DFT results

According to DFT-HSE06, Sc8In2AlGa in Imm2, No. 44 ((100)-plane biaxial strain: +4.5%) has a DOS near E_F (about ±0.4 eV) of 0.838 states/eV per atom.
According to DFT-r2SCAN, CuInSnTe4 in Imma, No. 74 has a DOS near E_F (about ±0.4 eV) of 0.420 states/eV per atom.
According to MS2, BaPb3 in R-3m, No. 166 ((0001)-plane biaxial strain: +0.8%) has a DOS near E_F (about ±0.4 eV) of 0.500 states/eV per atom.
At the DFT-PBEsol level, MnFePtCo in Imm2, No. 44 (uniaxial strain ε = -2.4% along [100]) shows a DOS near E_F (about ±0.4 eV) of 1.310 states/eV per atom, a largest local spin magnetic moment μ_spin of 2.497 μB, an elastic strain energy of 4.081 meV atom⁻¹ and a uniaxial stress (tension positive) of -4.506 GPa.
According to OFR2, CaLaLiIn in F-43m, No. 216 has a DOS near E_F (about ±0.4 eV) of 0.644 states/eV per atom.
According to DFT-PBEsol, ZrCrW in P-4m2, No. 115 has a DOS near E_F (about ±0.4 eV) of 0.718 states/eV per atom.
At the SG4 level, MoSn2 in Fddd shows a DOS near E_F (about ±0.4 eV) of 0.512 states/eV per atom.
At the DFT-r2SCAN level, Nb4CuTe8 in F-43m, No. 216 shows a DOS near E_F (about ±0.4 eV) of 0.799 states/eV per atom, a VRH shear modulus G of 24.54 GPa, a Hill Young's modulus E_H of 65.04 GPa, a single-crystal elastic constant C11 of 92.71 GPa, a single-crystal elastic constant C12 of 46.76 GPa and a single-crystal elastic constant C44 of 25.64 GPa.
According to DFT-PBEsol, Sr6AlGaO2 in I4/mmm, No. 139 has a DOS near E_F (about ±0.4 eV) of 0.705 states/eV per atom.
According to DFT-HSE06, Hf4GaO8 in F-43m has a DOS near E_F (about ±0.4 eV) of 0.204 states/eV per atom.
At the WC level, WTi2IrO8 in Cmm2 (+1.5% uniaxial strain along [001]) shows a DOS near E_F (about ±0.4 eV) of 0.276 states/eV per atom.
According to MGGAC, tetragonal Mo5Si3 in I4/mcm, No. 140 (uniaxial strain ε = +1.5% along [110]) has a DOS near E_F (about ±0.4 eV) of 0.613 states/eV per atom.
At the DFT-HSE06 level, Ta2MnPt9 in P4/mmm, No. 123 shows a DOS near E_F (about ±0.4 eV) of 0.186 states/eV per atom, a spin polarization near the Fermi level of 1.42 % and a largest local spin magnetic moment μ_spin of 4.535 μB.
According to r²SCAN+D3(BJ), HfZr2PtTe8 in P2/m, No. 10 has a DOS near E_F (about ±0.4 eV) of 0.279 states/eV per atom.
At the DFT (LDA) level, Cr2TiNbN4 in P2/m (spins parallel) shows a DOS near E_F (about ±0.4 eV) of 0.528 states/eV per atom, a spin polarization near the Fermi level of 2.73 % and a largest local spin magnetic moment μ_spin of 1.852 μB.
According to BEEF-vdW, U3O8 in Cmmm, No. 65 (C222 before optimization) (remark: doubtful) has a DOS near E_F (about ±0.4 eV) of 0.490 states/eV per atom and a spin polarization near the Fermi level of 92.06 %.
At the DFT-PBEsol level, CoRh6Pt in P4/mmm, No. 123 shows a DOS near E_F (about ±0.4 eV) of 1.424 states/eV per atom and a largest local spin magnetic moment μ_spin of 1.686 μB.
At the DFT (LDA) level, Sn5Se6 in R-3m (+2% biaxial strain in the (0001) plane, other dimensions held) shows a DOS near E_F (about ±0.4 eV) of 0.485 states/eV per atom.
At the WC level, Sr3TiFe2O9 in P4/mmm, No. 123 (uniaxial strain ε = +1.6% along [110]) shows a DOS near E_F (about ±0.4 eV) of 0.210 states/eV per atom, a spin polarization near the Fermi level of -28.25 % and a largest local spin magnetic moment μ_spin of 2.761 μB.
According to DFT-PBEsol, La4Ni6Au2SiGe7 in I-42m has a DOS near E_F (about ±0.4 eV) of 0.564 states/eV per atom, a VRH shear modulus G of 57.70 GPa, a Hill Young's modulus E_H of 149.9 GPa, a single-crystal elastic constant C11 of 175.1 GPa, a single-crystal elastic constant C12 of 91.50 GPa and a single-crystal elastic constant C13 of 99.42 GPa.
According to DFT-r2SCAN, Bi2Sn3P6 in R3m, No. 160 (lattice parameters set to Bi2Sn3As6 values) has a DOS near E_F (about ±0.4 eV) of 0.224 states/eV per atom.
At the r²SCAN+rVV10 level, Mo2WVSe5Te3 in Pm (remark: doubtful: the average over energy may be far from the value at the Fermi level itself, and can even change the other way) shows a DOS near E_F (about ±0.4 eV) of 0.399 states/eV per atom.
According to DFT (LDA), Ni3In in Pm-3m (spins alternating (111) planes) has a DOS near E_F (about ±0.4 eV) of 1.372 states/eV per atom and a largest local spin magnetic moment μ_spin of 0.000 μB.
According to DFT-PBEsol, Al4NP2Sb in P1, No. 1 has a DOS near E_F (about ±0.4 eV) of 0.152 states/eV per atom and an energy relative to the Pm ordering with 46% unlike pairs of -3.390 meV atom⁻¹.